With ωB97X-D3(BJ), we obtain for gaseous SnHCl⁺ (doublet, rearranged, cation of: chlorohydridotin) a harmonic wavenumber of normal mode 1 of 3 in order of increasing frequency of 188 1/cm, a harmonic wavenumber of normal mode 2 of 3 in order of increasing frequency of 462 1/cm and a harmonic wavenumber of normal mode 3 of 3 in order of increasing frequency of 2919 1/cm.

With ωB97X-D3(BJ), we obtain for gaseous AlH2Br⁺ (doublet, cation of: bromodihydridoaluminium) a harmonic wavenumber of normal mode 1 of 6 in order of increasing frequency of 348 1/cm, a harmonic wavenumber of normal mode 2 of 6 in order of increasing frequency of 411 1/cm, a harmonic wavenumber of normal mode 3 of 6 in order of increasing frequency of 449 1/cm, a harmonic wavenumber of normal mode 4 of 6 in order of increasing frequency of 650 1/cm, a harmonic wavenumber of normal mode 5 of 6 in order of increasing frequency of 1489 1/cm and a harmonic wavenumber of normal mode 6 of 6 in order of increasing frequency of 2107 1/cm.

Calculations on the band of the antisymmetric C-H stretch of CH3 bonded to C (2 modes per cell) at the reacting site after the step O-H* + Si(nPr)Cl3 → O-Si(nPr)Cl2* + HCl on (101)-oriented alpha-cristobalite SiO2 with 4.9 Q3 Si-OH surface sites per nm² (in-plane cell area of 1.6 nm²) with r2SCAN+rVV10 (remark: such values missed their lab check in r2SCAN+rVV10; the product may have lower forms) yield an intensity-weighted average harmonic wavenumber of 3089 1/cm, a fundamental frequency in the Morse oscillator model of 2962 1/cm and a harmonic frequency with H replaced by D of 2288 1/cm.

Calculations on the band of the antisymmetric Si-N stretch of NH bonded to two Si (mixed with the bend of NH bonded to two Si; motion of the slab's own bonds; 9 modes per cell) on (0001) surface of β-Si3N4 bearing 6.0 NH2 and 6.0 NH per square nanometer (in-plane cell area of 1.5 nm²) with r2SCAN+rVV10 (remark: such values missed their lab check in r2SCAN+rVV10) yield an intensity-weighted average harmonic wavenumber of 953 1/cm.

Calculations on the band of the antisymmetric C-H stretch of CH3 bonded to Si (6 modes per cell) at the reacting site after the step O-H* + SiMe3(NMe2) → O-SiMe3* + HNMe2 on hydroxylated α-Al2O3(0001), with 15.3 bridging OH per nm² (1.4 nm² cell) with rev-vdW-DF2 (remark: such values missed their lab check in r2SCAN+rVV10; the product may have lower forms) yield an intensity-weighted average harmonic wavenumber of 3002 1/cm.

Calculations on the band of the bend of SiH bonded to Ge and two Si (2 modes per cell) at the reacting site after the step SiH2Cl2(g) → SiH2Cl* + Cl* (at two bonded surface atoms (bare Ge and bare Ge)) on otherwise H-terminated Si(110) (in-plane cell area of 1.3 nm²) with rev-vdW-DF2 (remark: the product may have lower forms) yield an intensity-weighted average harmonic wavenumber of 600 1/cm.

Calculations on N at an interstitial site in carbon (Fd-3m) (charge +1, C2 but nearly C2v symmetry, local vibrational mode: the 3rd highest of 3) with r²SCAN yield a harmonic wavenumber of 1412 1/cm and a harmonic vibrational frequency with the defect's ¹⁴N replaced by ¹⁵N of 1393 1/cm.

With r²SCAN, we obtain for the In vacancy complexed with a N-for-O substitution in indium gallium zinc oxide (P2/m) (Ga and Zn ordered in rows, charge +2, C1 symmetry, local vibrational mode: the 2nd highest of 3, an asymmetric O-N-O stretch) (remark: its lab check passed, but had no case like this) a harmonic wavenumber of 1178 1/cm and a harmonic vibrational frequency with the defect's ¹⁴N replaced by ¹⁵N of 1153 1/cm.

With rev-vdW-DF2, we obtain for the band of the antisymmetric Ti-O stretch of O bonded to three Ti (22 modes per cell) on TiN(111), with a full layer of O in the places of the next N (0.9 nm² cell) (remark: such values missed their lab check in r2SCAN+rVV10; an idealized termination; less sure, as it couples to atoms that were held) an intensity-weighted average harmonic wavenumber of 405 1/cm.

With r²SCAN, we obtain for Li at an interstitial site complexed with a Li-for-Ga substitution in gallium(III) nitride (charge -1, Cs symmetry, local vibrational mode: the 6th highest of 9 found about its light atoms, in a phonon gap) (remark: its lab check passed, but had no case like this; further local modes may be missing) a harmonic wavenumber of 465 1/cm, a harmonic wavenumber (⁶Li in place of ⁷Li at both of the defect's Li) of 473 cm-1 and a ν̃_harm (¹⁴N → ¹⁵N at an N 1.85 Å from the defect Li) of 458 1/cm.

With r2SCAN+rVV10, we obtain for the band of the antisymmetric C-H stretch of CH3 bonded to Si (6 modes per cell) at the reacting site after the step O-H* + SiMe3Cl → O-SiMe3* + HCl on hydroxylated (-111) face of monoclinic-phase HfO2 with singly coordinated OH at 2.3 nm⁻² and bridging OH at 2.3 nm⁻² (in-plane cell area of 1.3 nm²) (remark: such values missed their lab check in r2SCAN+rVV10; the product may have lower forms) an intensity-weighted average harmonic wavenumber of 3088 1/cm, a fundamental frequency in the Morse oscillator model of 2960 1/cm and a harmonic frequency with H replaced by D of 2283 1/cm.

Calculations on the band of the O-H stretch of OH bonded to Ge (one mode per cell) at the reacting site after the step O-H* + Hf(NEtMe)4 → O-Hf(NEtMe)3* + HNEtMe on Ge(100)-(2×1) surface made up of H–Ge–Ge–OH dimers with all OH groups on one side of the row (in-plane cell area of 1.3 nm²) with r2SCAN+rVV10 (remark: the product may have lower forms) yield a harmonic wavenumber of 3736 1/cm, a fundamental frequency in the Morse oscillator model of 3546 1/cm and a harmonic frequency with H replaced by D of 2720 1/cm.

Calculations on Si on the C site complexed with a Cl-for-C substitution in 4H-carborundum (4H polytype, charge +1, Cs symmetry, local vibrational mode: the 2nd highest of 3, in a phonon gap) with PBEsol at r2SCAN's lattice (remark: its lab check passed, but had no case like this; the structure may be metastable in r2SCAN) yield a harmonic wavenumber of 663 1/cm.

With r2SCAN+rVV10, we obtain for the band of the O-H stretch of weakly hydrogen-bonded OH bonded to three Mg and Mo (2 modes per cell) at the reacting site after the step O-H* + MoO2Cl2 → O-MoO2Cl* + HCl on hydroxylated MgO(111), with 13.1 bridging OH per nm² (0.9 nm² cell) (remark: such values missed their lab check in r2SCAN+rVV10; the product may have lower forms) an intensity-weighted average harmonic wavenumber of 3751 1/cm and a harmonic frequency with H replaced by D of 2731 1/cm.

Calculations on interstitial O complexed with H at an interstitial site in bixbyite indium sesquioxide (charge +1, C1 symmetry, local vibrational mode: the 2nd highest of 4, a bend or wag of H across its bond to O) with HSE06 at r2SCAN's lattice yield a harmonic vibrational frequency (80-site supercell, single k-point) of 1355 1/cm.

With HSE06 at r2SCAN's lattice, we obtain for H at an interstitial site complexed with H at an interstitial site in beta-gallia (charge 0, Cs symmetry, local vibrational mode: the 2nd highest of 4, mainly a rattling of the whole H2 molecule) (remark: the structure may be metastable in r2SCAN) a harmonic wavenumber of 1138 1/cm.

With rev-vdW-DF2, we obtain for the band of the bend of SiH bonded to three Ge (2 modes per cell) at the reacting site before the step Si-H* + SiMe3(NMe2) → Si-SiMe3* + HNMe2 on H-passivated Si0.5Ge0.5(100)-2×1 surface with one H atom per dimer atom (in-plane cell area of 1.2 nm²) (remark: one random arrangement of the alloy) an intensity-weighted average harmonic wavenumber of 574 1/cm.

With rev-vdW-DF2, we obtain for the band of the rock of CH3 bonded to Si (the highest in wavenumber of 3 such; 3 modes per cell) at the reacting site after the step O-H* + SiMe3(NMe2) → O-SiMe3* + HNMe2 on hydroxylated monoclinic ZrO2(-111) (bridging OH density 4.5 nm⁻²) (in-plane cell area of 1.3 nm²) (remark: such values missed their lab check in r2SCAN+rVV10; the product may have lower forms) an intensity-weighted average harmonic wavenumber of 837 1/cm.

Calculations on gaseous CClI⁻ (doublet, anion of: chloroiodomethylene) with ωB97X-D3(BJ) yield a harmonic wavenumber of normal mode 1 of 3 in order of increasing frequency of 170 1/cm, a harmonic wavenumber of normal mode 2 of 3 in order of increasing frequency of 410 1/cm and a harmonic wavenumber of normal mode 3 of 3 in order of increasing frequency of 574 1/cm.

With PBEsol at r2SCAN's lattice, we obtain for H at an interstitial site complexed with the In vacancy in indium(III) phosphide (charge -2, C3v symmetry, local vibrational mode: the 3rd highest of 3, mostly of atoms other than the defect's H, in a phonon gap) (remark: its lab check passed, but had no case like this) a harmonic vibrational frequency (64-site supercell, single k-point) of 201 1/cm.

With rev-vdW-DF2, we obtain for the band of the antisymmetric Si-C stretch of CH3 bonded to Si (mixed with the rock of CH3 bonded to Si; one mode per cell) at the reacting site after the step SiMe3(NMe2) → SiMe3* + NMe2* on bare AlN(10-10) (in-plane cell area of 0.9 nm²) (remark: the product may have lower forms) a harmonic wavenumber of 686 1/cm.